formula & case & functional & remark & result \\
\hline
O_i at the Σ3 (111)[1-10] STGB in CsCl-type IrAl & area per solute atom of 0.62 nm² & RPBE & not checked against measurements; the fracture surfaces are metastable & Rice-Wang change in the work of separation per solute atom (negative if embrittling) (solute at its most stable site on either fracture surface) -1.21 eV \\
N in the Mo Σ17 (530)[001] symmetric tilt GB (bcc) & area per solute atom of 0.87 nm² & r²SCAN & only its sign was checked against measurements & Rice-Wang change in the work of separation per solute atom (negative if embrittling) (solute left where the cleavage finds it) -0.65 eV; change in the work of separation per area (solute left where the cleavage finds it) -0.12 J/m² \\
Pt at the [1-210](10-12) STGB in hcp Ru (tilt axis [1-210], boundary plane (10-12)) & area per solute atom of 0.69 nm² & PBEsol & only its sign in r2SCAN was checked against measurements & Rice-Wang change in the work of separation per solute atom (negative if embrittling) (solute left where the cleavage finds it) -0.26 eV \\
Co solute atom at the [1-10]-axis Σ11 symmetric tilt CSL boundary on the (113) plane of fcc Rh & area per solute atom of 0.84 nm² & r²SCAN & only its sign was checked against measurements & Rice-Wang change in the work of separation per solute atom (negative if embrittling) (solute left where the cleavage finds it) -0.13 eV; change in the work of separation per area (solute left where the cleavage finds it) -0.02 J/m² \\
chlorine on Si sites in the tetragonal MoSi₂(110) / Ti-terminated TiN(111) coincidence interface & one solute atom per 0.71 nm², with TiN strained 0.9% and 0.6% to fit a 4:9 surface-cell match at 0.1° rotation & RPBE & the same calculation in r2SCAN missed its lab check; an idealized interface, with no sites tried inside the TiN; the conductor would break within itself first & Rice-Wang change in the work of separation per solute atom (negative if embrittling) (solute on the MoSi2 fracture surface) -3.31 eV \\
F segregated at the Σ7 (321)[-111] symmetric tilt grain boundary in fcc Ir & area per solute atom of 0.83 nm² & r²SCAN & only its sign was checked against measurements & Rice-Wang change in the work of separation per solute atom (negative if embrittling) (solute left where the cleavage finds it) -2.53 eV; change in the work of separation per area (solute left where the cleavage finds it) -0.49 J/m² \\
Σ5 (210)[001] symmetric tilt grain boundary in CsCl-type RuAl containing interstitial B & area per solute atom of 1.19 nm² & r²SCAN & not checked against measurements; the host has moments that may be an artifact & Rice-Wang change in the work of separation per solute atom (negative if embrittling) (solute at its most stable site on either fracture surface) -0.20 eV; change in the work of separation per area (solute at its most stable site on either fracture surface) -0.03 J/m²; free-surface segregation energy from an interstitial site in bulk RuAl (negative if bound) (solute at its most stable site on either fracture surface) -1.40 eV \\
Cl at the Mo(110)/β-Si₃N₄(0001) coincidence interface & one solute atom per 1.05 nm², with Si₃N₄ strained 3.6% and 1.5% to fit a 15:2 surface-cell match at 19.5° rotation & PBEsol & the same calculation in r2SCAN missed its lab check; an idealized interface, with no sites tried inside the Si3N4; the fracture surfaces are metastable & Rice-Wang change in the work of separation per solute atom (negative if embrittling) (solute on the Mo fracture surface) -2.95 eV \\
O at the coincidence interface of Ru(0001) with two sheets of graphene & one solute atom per 0.82 nm², matched at 13:16 surface cells, rotated by 13.9°, graphene strained by -1% and -1% & rev-vdW-DF2 & the same calculation in r2SCAN missed its lab check; an idealized interface, with no sites tried inside the graphene & Rice-Wang change in the work of separation per solute atom (negative if embrittling) (solute on the Ru fracture surface) -1.30 eV \\
Mn at the coherent Cu(111)/bilayer h-BN interface & one solute atom per 0.66 nm², with BN strained 0.7% and 0.7% to fit a 1:1 surface-cell match at 0° rotation & rev-vdW-DF2 & the same calculation in r2SCAN missed its lab check; an idealized interface, with no sites tried inside the BN & Rice-Wang change in the work of separation per solute atom (negative if embrittling) (solute on the Cu fracture surface) -0.02 eV \\
As in place of Si at the MoSi₂(110) (tetragonal) / TaN(0001) (WC-type, Ta-terminated) coincidence interface & one solute atom per 0.71 nm², with TaN strained 2.8% and 2.5% to fit a 4:9 surface-cell match at 0.1° rotation & RPBE & the same calculation in r2SCAN missed its lab check; an idealized interface, with no sites tried inside the TaN; the conductor would break within itself first & Rice-Wang change in the work of separation per solute atom (negative if embrittling) (solute on the MoSi2 fracture surface) -0.83 eV \\
Si at the coincidence interface of Ir(111) with Si-terminated 3C-SiC(111) & one solute atom per 0.77 nm², with SiC strained 1.9% and 1.9% to fit a 4:3 surface-cell match at 30° rotation & RPBE & the same calculation in r2SCAN missed its lab check; an idealized interface, with no sites tried inside the SiC; the conductor would break within itself first; includes a transfer of charge that parted faces wouldn't have & Rice-Wang change in the work of separation per solute atom (negative if embrittling) (solute on the SiC fracture surface) -0.10 eV \\
RuAl(110) / TiN(111) (Ti-terminated) coincidence interface containing interstitial B & one solute atom per 1.64 nm², with TiN strained 1.7% and -1.2% to fit a 13:21 surface-cell match at 11.3° rotation & PBEsol & the same calculation in r2SCAN missed its lab check; an idealized interface, with no sites tried inside the TiN; the conductor would break within itself first & Rice-Wang change in the work of separation per solute atom (negative if embrittling) (solute on the RuAl fracture surface) -0.04 eV \\
Ti substituting for Al at the metastable form of the coincidence interface of RuAl(110) with O-terminated α-quartz SiO2(0001) & one solute atom per 1.26 nm², with SiO₂ strained 1.1% and -1% to fit a 10:6 surface-cell match at 0° rotation & RPBE & the same calculation in r2SCAN missed its lab check; an idealized interface, with no sites tried inside the SiO2; the partner has distorted; the clean interface may be only metastable; the host has moments that may be an artifact; the interface was relaxed in a higher electronic state; the conductor would break within itself first; the fracture surfaces are metastable; the bare oxygen-rich face may have a lower form & Rice-Wang change in the work of separation per solute atom (negative if embrittling) (solute on the RuAl fracture surface) 0.06 eV \\
Ta-segregated Mo(001)/TiN(001) coincidence interface & one solute atom per 0.79 nm², with TiN strained -0.7% and -0.7% to fit a 8:9 surface-cell match at 45° rotation & PBEsol & the same calculation in r2SCAN missed its lab check; an idealized interface, with no sites tried inside the TiN & Rice-Wang change in the work of separation per solute atom (negative if embrittling) (solute on the Mo fracture surface) 0.31 eV \\
Si substitution for Al at the (112)[1-10] symmetric tilt GB in CuAl₂ (θ phase) & area per solute atom of 0.83 nm² & r²SCAN & not checked against measurements; the fracture surfaces are metastable & Rice-Wang change in the work of separation per solute atom (negative if embrittling) (solute left where the cleavage finds it) -0.23 eV; change in the work of separation per area (solute left where the cleavage finds it) -0.04 J/m²; free-surface segregation energy from a substitutional site in bulk CuAl2 (negative if bound) (solute left where the cleavage finds it) -0.31 eV \\
interstitial O at the coincidence interface of Si-terminated CoSi2(111) with β-Si3N4(0001) & one solute atom per 0.49 nm², with Si₃N₄ strained -1.2% and -1.2% to fit a 4:1 surface-cell match at 0° rotation & r²SCAN & this method missed its lab check; an idealized interface, with no sites tried inside the Si3N4; the fracture surfaces are metastable & Rice-Wang change in the work of separation per solute atom (negative if embrittling) (solute on the CoSi2 fracture surface) 0.81 eV; change in the work of separation per area (solute on the CoSi2 fracture surface) 0.27 J/m² \\
Co at the Mo/SiO₂ coincidence phase boundary, (110) plane of Mo against the O-terminated (0001) plane of α-quartz SiO₂ & one solute atom per 1.19 nm², with SiO₂ strained -0.9% and -4.3% to fit a 17:6 surface-cell match at 4.7° rotation & r²SCAN & this method missed its lab check; an idealized interface, with no sites tried inside the SiO2; the partner has distorted; the conductor would break within itself first; the fracture surfaces are metastable; the bare oxygen-rich face may have a lower form & Rice-Wang change in the work of separation per solute atom (negative if embrittling) (solute on the Mo fracture surface) -1.10 eV; change in the work of separation per area (solute on the Mo fracture surface) -0.15 J/m² \\
aluminum impurity at the CSL Σ5 (310)[001] symmetric tilt boundary in fcc copper & area per solute atom of 0.81 nm² & PBEsol & only its sign in r2SCAN was checked against measurements & Rice-Wang change in the work of separation per solute atom (negative if embrittling) (solute at its most stable site on either fracture surface) 0.15 eV \\
C at the Σ5 (310)/[001] symmetric tilt GB in body-centred cubic W & area per solute atom of 0.79 nm² & PBEsol & only its sign in r2SCAN was checked against measurements & Rice-Wang change in the work of separation per solute atom (negative if embrittling) (solute at its most stable site on either fracture surface) -0.35 eV \\
interstitial N segregated to the NiAl(110)/WC-structured TaN(0001) interface with Ta termination of the TaN & one solute atom per 1.51 nm², with TaN strained 1.5% and -0.6% to fit a 13:20 surface-cell match at 16.1° rotation & RPBE & the same calculation in r2SCAN missed its lab check; an idealized interface, with no sites tried inside the TaN; the conductor would break within itself first & Rice-Wang change in the work of separation per solute atom (negative if embrittling) (solute on the NiAl fracture surface) 1.03 eV \\
S-for-Si substitution at the CoSi₂(111)/3C-SiC(111) coincidence-lattice interface with Si/Si terminations & one solute atom per 1.10 nm², with SiC strained 1.5% and 1.5% to fit a 9:13 surface-cell match at 13.9° rotation & RPBE & the same calculation in r2SCAN missed its lab check; an idealized interface, with no sites tried inside the SiC; includes a transfer of charge that parted faces wouldn't have & Rice-Wang change in the work of separation per solute atom (negative if embrittling) (solute on the SiC fracture surface) -1.02 eV \\
interstitial O at the (114)[1-10] symmetric tilt grain boundary in C11b WSi₂ & area per solute atom of 0.82 nm² & RPBE & not checked against measurements & Rice-Wang change in the work of separation per solute atom (negative if embrittling) (solute at its most stable site on either fracture surface) -2.28 eV \\
RhAl (CsCl prototype), Σ3 (111)[1-10] symmetric tilt grain boundary, S on Rh site & area per solute atom of 0.61 nm² & PBEsol & not checked against measurements; a lower, rearranged form isn't counted; the fracture surfaces are metastable & Rice-Wang change in the work of separation per solute atom (negative if embrittling) (solute at its most stable site on either fracture surface) -2.61 eV \\
Cu at the Rh(111)/β-Si₃N₄(0001) coincidence interface & one solute atom per 1.56 nm², with Si₃N₄ strained 2% and 2% to fit a 25:3 surface-cell match at 30° rotation & RPBE & the same calculation in r2SCAN missed its lab check; an idealized interface, with no sites tried inside the Si3N4; includes a transfer of charge that parted faces wouldn't have & Rice-Wang change in the work of separation per solute atom (negative if embrittling) (solute on the Si3N4 fracture surface) 0.99 eV \\
Cu substituting for Ni at the Σ3 (112)[1-10] symmetric tilt grain boundary in CsCl-type NiAl & one solute atom per 0.80 nm² & r²SCAN & not checked against measurements & Rice-Wang change in the work of separation per solute atom (negative if embrittling) (solute at its most stable site on either fracture surface) -0.31 eV; change in the work of separation per area (solute at its most stable site on either fracture surface) -0.06 J/m²; free-surface segregation energy from a substitutional site in bulk NiAl (negative if bound) (solute at its most stable site on either fracture surface) -0.46 eV \\
Mn at the Cu(111)/Al-terminated wurtzite AlN(0001) coincidence interface & one solute atom per 0.72 nm², with AlN strained -2.2% and -2.2% to fit a 13:9 surface-cell match at 13.9° rotation & PBEsol & the same calculation in r2SCAN missed its lab check; an idealized interface, with no sites tried inside the AlN; the host has moments that may be an artifact; the conductor would break within itself first & Rice-Wang change in the work of separation per solute atom (negative if embrittling) (solute on the Cu fracture surface) 0.13 eV \\
N-segregated W(001)/TiN(001) coincidence interface & one solute atom per 0.80 nm², with TiN strained -0.2% and -0.2% to fit a 8:9 surface-cell match at 45° rotation & r²SCAN & this method missed its lab check; an idealized interface, with no sites tried inside the TiN & Rice-Wang change in the work of separation per solute atom (negative if embrittling) (solute on the W fracture surface) -0.77 eV; change in the work of separation per area (solute on the W fracture surface) -0.15 J/m² \\
Ag at the coincidence interface of Cu(111) with Ta-terminated WC-type TaN(0001) & one solute atom per 0.66 nm², matched at 4:3 surface cells, rotated by 30°, TaN strained by -0.6% and -0.6% & PBEsol & the same calculation in r2SCAN missed its lab check; an idealized interface, with no sites tried inside the TaN; the conductor would break within itself first & Rice-Wang change in the work of separation per solute atom (negative if embrittling) (solute on the Cu fracture surface) -0.52 eV \\
Cl substituting for Cu at the coincidence interface of Al-terminated θ-CuAl2(001) with two sheets of graphene & area per solute 1.08 nm², commensurate at 3:20 surface cells, twist angle of 15°, in-plane strains of 3.5% and -0.4% in the graphene & rev-vdW-DF2 & the same calculation in r2SCAN missed its lab check; an idealized interface, with no sites tried inside the graphene & Rice-Wang change in the work of separation per solute atom (negative if embrittling) (solute on the CuAl2 fracture surface) -0.50 eV \\
interstitial B at the coincidence interface of Al-terminated θ-CuAl2(001) with TiN(001) & one solute atom per 0.72 nm², with TiN strained 0.3% and 0.3% to fit a 1:4 surface-cell match at 0° rotation & RPBE & the same calculation in r2SCAN missed its lab check; an idealized interface, with no sites tried inside the TiN & Rice-Wang change in the work of separation per solute atom (negative if embrittling) (solute on the TiN fracture surface) 0.78 eV \\
Bi at the coincidence interface of Cu(111) with two sheets of graphene & one solute atom per 0.66 nm², matched at 12:13 surface cells, rotated by 16.1°, graphene strained by -1.5% and -1.5% & RPBE+D4 & the same calculation in r2SCAN missed its lab check; an idealized interface, with no sites tried inside the graphene & Rice-Wang change in the work of separation per solute atom (negative if embrittling) (solute on the Cu fracture surface) -0.53 eV \\